Simulation summary

At the ωB97M-V/C-PCM//B3LYP-D4 level, Hf–O bond cleavage in Hf(OH)3-OHf(OH)3 (a cluster model of HfO2) by OH⁻ in aqueous solution (1 further explicit water, etchant at 1 mol/L, hydrolysis) (remark: this method missed its lab check; includes the metal's uptake of water; the metal may hold too few waters; with so few waters the separated reactants lie too high, so the etchant seems too reactive; forms with a further bridge, which can be much lower, were left out) shows a complexation free energy at 25 °C (reactant complex minus separated reactants) of -164.1 kJ/mol, a ΔGTS relative to the free reactants for Hf–O bond scission at 25 °C of -94.7 kJ/mol and a G(product complex) − G(separated reactants) at 25 °C of -86.4 kJ/mol.

According to DD-r2SCAN, Si on N's site in wurtzite GaN (space group P63mc) (net spin 1 μB at charge +2 and 2 μB at charge +1, in a metastable form at charge +2) (remark: one charge is never the lowest (negative U); the same atoms are lower as another defect; the carrier changes its orbital on the way; such barriers missed their lab check, and real ones can be far lower) has a Marcus barrier for hole capture in charge state +1 of 0.01 eV.

At the r²SCAN level, a Ga atom (bonded to 5 O; to 4 O without the defect; 3.58 Å from the defect) at interstitial H (charge -1; as H on metal; nearest metals Ga at 1.5 Å, Ga at 2.9 Å, Ga at 2.9 Å, Ga at 3.0 Å and Ga at 3.0 Å) in amorphous Ga2O3 (a-Ga2O3) (remark: such values missed their lab check; a learned potential made the glass; usually not the lowest form at this charge; includes a lasting rearrangement of the glass; the sign means little, as η is near 1) shows a quadrupole interaction constant C_Q of the ⁷¹Ga nucleus of 17.6 MHz and an EFG tensor asymmetry of 0.97.

According to r²SCAN, an H atom (neighbours Zn at 1.72 Å (which has 3 O), Zn at 1.81 Å (4 O), Zn at 1.92 Å (4 O); nearest O at 2.60 and 2.65 Å) at interstitial H (charge -1; as H on metal; nearest metals Zn at 1.7 Å, Zn at 1.8 Å, Zn at 1.9 Å, Ga at 3.1 Å and Ga at 3.5 Å) in amorphous oxide of Ga and Zn in the atomic ratio 2:1 (remark: such values missed their lab check, which had only other elements; a learned potential made the glass; usually not the lowest form at this charge; includes a lasting rearrangement of the glass) has a quadrupolar coupling C_Q(²H) of 0.047 MHz and an EFG tensor asymmetry of 0.59.

At the LDA on r2SCAN+rVV10 geometries level, a t-Hf0.5Zr0.5O2 (110) slab in vacuum (P42/nmc, 8 cation layers) (indexed on a 3.6 × 3.6 × 5.2 Å cell, Hf and Zr in alternate planes, with 2 × (O replaced by 2 F) on each face per 26 Å² cell) (remark: not checked against measurements; it may have no barrier to the lower form; only metastable) shows a surface energy per unit area (mean of both faces, relative to the crystal and free HF and H2O at 0 K) of -1.45 J/m2, a relative energy (references: monoclinic P21/c bulk, free HF and free H2O, 0 K) of -211.4 meV per cation, an E_sub per substitution of 2 F for one O on the pristine slab, using HF and producing H2O (negative when energetically favoured) of -2.888 eV and a magnitude of the vacuum-level offset between the two faces of 0.07 eV.

According to r2SCAN+rVV10 on r2SCAN geometries, one impact of a neutral 15 eV Ar atom on p(2×2)-reconstructed clean Si(100) with buckled dimers (incident along the normal, aimed at a point 0.1 Å from the highest Si atom, on a line that passes 0.10 Å from Si at the top and 1.82 Å from Si 1.4 Å below the top, slab at 0 K, at the moment of the greatest force on the projectile) (remark: not checked against measurements; one trajectory, not a mean) has a P.E. w.r.t. the resting slab and a non-interacting projectile of 5.64 eV.

According to HSE06-D3(BJ)//r2SCAN+rVV10, the reaction Mo(cht)(CO)3 → Mo(cht)(CO)2* + CO (Mo(cht)(CO)3 = tricarbonyl(cycloheptatriene)molybdenum) at a full inhibitor layer of aniline (bound by aniline + OH* → C6H6N* + H2O; 4.5 per nm²), less one molecule per cell, on a-Al2O3 with an OH site density of 7.2 sites/nm² (1.11 nm² cell) (remark: not checked against measurements; from a constrained structure, not a true saddle; one patch of a glass that a learned potential made; the slab has a lower form) has a ΔE‡ relative to the separated reactants of 4.11 eV, a reaction barrier from the adsorbed state of 4.86 eV and a ΔETS, inhibited minus uninhibited surface, each at its best site of 3.84 eV.

At the DD-RSH-CAM level, a silver-on-hafnium substitution in monoclinic hafnium dioxide (remark: less sure for a partly filled d or f shell) shows a donor level (+/0) above Ev of 1.24 eV, a donor level (+/0) below Ec of 5.54 eV, an acceptor level (0/−) above Ev of 1.52 eV, an acceptor level (0/−) below Ec of 5.27 eV, a double acceptor level (−/2−) above Ev of 2.42 eV and a double acceptor level (−/2−) below Ec of 4.36 eV.